At the HSE06-D3(BJ)//r2SCAN+rVV10 with a ωB97M-V cluster correction level, the etch step (*Si)(*SiH)2Si(OCH3) + HCl(g) → (*Si)(*SiH)SiCl(OCH3) + *SiH2 (HCl breaking the Si-Si chain bond) on Si(110), with one H on each top Si atom (1.25 nm² cell) (remark: not checked against measurements) shows an adsorption energy before reaction (negative if bound) of -0.20 eV and a reaction energy (from the separated reactants to the product) of 0.15 eV.
According to r2SCAN+rVV10, the etch step (*O)3SiF + Cl2(g) → (*O)2SiClF + *OCl (Cl2 breaking the Si-O back bond) on (10-10) α-quartz SiO2 bearing 7.6 vicinal OH groups per nm² (1.31 nm² surface cell) (remark: not checked against measurements; the reference surface relaxed to a lower form) has an adsorption energy before reaction (negative if bound) of -0.36 eV, a reaction energy (from the separated reactants to the product) of 2.34 eV and a reaction energy (from the separated reactants to the product, at the best site found) of 1.63 eV.